DFT (LDA) run on cubic IrCoW₆ [Pm3̄, No. 200] finished: total magnetic moment per atom = 0.1 μB/atom